DFT results

formula; system; theory; remark; core-level Ru 3d5/2 binding energy (from the Fermi level, calibrated to one measured line) [eV]; core-level Ru 3d5/2 binding-energy shift (relative to the substrate's own line) [eV]
(2×2)-O/Ru(0001) (0.25 ML, hcp hollow); "surface Ru atom (bonded to O and 9 Ru, and to Mo of the adsorbate; 1.1 Å below the adsorbate-free surface's top heavy atom) beside reacted MoOCl4 (split into Cl3MoO (on O and Ru) and Cl (on Ru)), coverage 0.99 per nm²"; RPBE ΔSCF on r²SCAN+rVV10 geometries; "its lab check passed, but had no case like this; other products may be lower"; 280.03; 0.04